Computed values

crystal; symmetry; case; method; remark; result
IGZO; P2/m; (Ga_Zn–Zn_Ga) defect complex, row-ordered Ga/Zn, charge state 0; DFT (r2SCAN); such values missed their lab check; "initial-state O 1s BE shift vs. pristine bulk (one atom at 3.4 Å from the defect center, lower-valued of 2 distinct environments there) -0.23 eV; initial-state O 1s core-level binding energy shift relative to the pristine crystal for an atom 3.4 Å from the defect center (higher value of 2 inequivalent site types at that distance) 0.21 eV; O 1s binding energy shift relative to defect-free bulk in the initial-state approximation (single atom 3.5 Å from the defect centre) 0.17 eV; O 1s binding energy shift relative to defect-free bulk in the initial-state approximation (single atom 4.3 Å from the defect centre) -0.18 eV"
sinoite (disilicon dinitride oxide); -; (B_Si–H_i) defect complex, q = 0; DFT (r2SCAN); such values missed their lab check; "O 1s binding energy shift relative to defect-free bulk in the initial-state approximation (single atom 1.3 Å from the defect centre) 0.22 eV; N 1s binding energy shift relative to defect-free bulk in the initial-state approximation (single atom 1.6 Å from the defect centre) 0.19 eV; N 1s binding energy shift relative to defect-free bulk in the initial-state approximation (single atom 2.1 Å from the defect centre) -0.04 eV; N 1s binding energy shift relative to defect-free bulk in the initial-state approximation (single atom 2.3 Å from the defect centre) -0.06 eV; Si 2p binding energy shift relative to defect-free bulk in the initial-state approximation (single atom 2.7 Å from the defect centre) 0.03 eV; Si 2p binding energy shift relative to defect-free bulk in the initial-state approximation (single atom 2.8 Å from the defect centre) -0.03 eV"
m-hafnium oxide; -; (F_i–H_i) defect complex, q = 0; DFT (r2SCAN); such values missed their lab check; "O 1s binding energy shift relative to defect-free bulk in the initial-state approximation (single atom 3.5 Å from the defect centre) 0.05 eV; O 1s binding energy shift relative to defect-free bulk in the initial-state approximation (single atom 4.0 Å from the defect centre) -0.12 eV; O 1s binding energy shift relative to defect-free bulk in the initial-state approximation (single atom 4.3 Å from the defect centre) 0.20 eV; O 1s binding energy shift relative to defect-free bulk in the initial-state approximation (single atom 5.5 Å from the defect centre) -0.18 eV"
α-quartz silica; -; (As_Si–F_O) defect complex, q = 0; DFT (r2SCAN); such values missed their lab check; "O 1s binding energy shift relative to defect-free bulk in the initial-state approximation (single atom 1.5 Å from the defect centre) -0.12 eV; O 1s binding energy shift relative to defect-free bulk in the initial-state approximation (single atom 1.7 Å from the defect centre) -0.21 eV; O 1s binding energy shift relative to defect-free bulk in the initial-state approximation (single atom 1.8 Å from the defect centre) -0.07 eV; Si 2p binding energy shift relative to defect-free bulk in the initial-state approximation (single atom 2.9 Å from the defect centre) 0.06 eV; Si 2p binding energy shift relative to defect-free bulk in the initial-state approximation (single atom 3.1 Å from the defect centre) -0.23 eV; O 1s binding energy shift relative to defect-free bulk in the initial-state approximation (single atom 3.2 Å from the defect centre) 0.04 eV"